## Mg5S4Se (C2/m)
r2SCAN results
ρ: 3.00 g cm⁻³
decomposition energy (negative if stable): 10 meV/atom
cohesive energy per atom: 3.92 eV per atom

## wurtzite zinc(II) oxide
r2SCAN results
ρ: 5.72 g cm⁻³
decomposition energy (negative if stable): -971 meV/atom
cohesive energy per atom: 3.79 eV per atom
measured: density 5606 kg/m³, or 5.606 g/cm³ (hexagonal, 293 K), cohesive energy 3.76 eV per atom (wurtzite)

## BaF4ORb4 (I4/m)
r2SCAN results
ρ: 2.95 g cm⁻³
cohesive energy per atom: 3.81 eV per atom

## CdCu2Se2SnTe2 (Fmm2)
r²SCAN+rVV10 results
ρ: 5.95 g cm⁻³
decomposition energy (negative if stable): 32 meV/atom
cohesive energy per atom: 3.26 eV per atom

## corundum-type Mg4Nb2O9
r2SCAN results
ρ: 4.39 g cm⁻³
decomposition energy (negative if stable): -16 meV/atom
cohesive energy per atom: 6.02 eV per atom

## MnNiSi2 (P2_1)
r2SCAN results
ρ: 6.26 g cm⁻³
decomposition energy (negative if stable): 29 meV/atom
cohesive energy per atom: 4.69 eV per atom
total DOS at the Fermi energy: 0.18 per eV per atom

## NSi3Zr5 (P6_3/mcm)
r2SCAN results
ρ: 6.04 g cm⁻³
decomposition energy (negative if stable): 0 meV/atom
cohesive energy per atom: 6.41 eV per atom
total DOS at the Fermi energy: 0.36 per eV per atom

## Fe8Hf3Zn (R3m)
r2SCAN results
ρ: 10.36 g cm⁻³
decomposition energy (negative if stable): 42 meV/atom
cohesive energy per atom: 4.98 eV per atom
total DOS at the Fermi energy: 0.76 per eV per atom

## AlC2Ta4 (Cmcm)
r2SCAN results
ρ: 13.33 g cm⁻³
decomposition energy (negative if stable): 113 meV/atom
cohesive energy per atom: 7.76 eV per atom
total DOS at the Fermi energy: 0.35 per eV per atom

## CaLaMnNbO6 (P21)
r2SCAN results
ρ: 5.51 g cm⁻³
decomposition energy (negative if stable): -13 meV/atom
cohesive energy per atom: 6.38 eV per atom

## O12SnV4 (P-1)
r²SCAN+rVV10 results
ρ: 4.28 g cm⁻³
decomposition energy (negative if stable): 33 meV/atom
cohesive energy per atom: 5.75 eV per atom

## SrGa(BO3)F2 (P-62c)
r2SCAN results
ρ: 4.66 g cm⁻³
decomposition energy (negative if stable): 36 meV/atom
cohesive energy per atom: 5.66 eV per atom

## MgCdSe2 (Pna21)
r²SCAN+rVV10 results
ρ: 4.50 g cm⁻³
decomposition energy (negative if stable): 11 meV/atom
cohesive energy per atom: 3.23 eV per atom

## A15 PtTi3
r²SCAN+rVV10 results
ρ: 8.90 g cm⁻³
decomposition energy (negative if stable): -116 meV/atom
cohesive energy per atom: 5.91 eV per atom
total DOS at the Fermi energy: 0.71 per eV per atom

## Sr4PtCu3 (Pmm2)
PBEsol results
ρ: 5.75 g cm⁻³
decomposition energy (negative if stable): 39 meV/atom
total DOS at the Fermi energy: 0.48 per eV per atom

## 4H-CdTe (P63mc)
r2SCAN results
ρ: 5.66 g cm⁻³
decomposition energy (negative if stable): -335 meV/atom
cohesive energy per atom: 2.24 eV per atom
measured: CdTe (F-43m): density 5.86 g/cm³ (300 K), cohesive energy 96 kcal/mol (four-coordinate structure)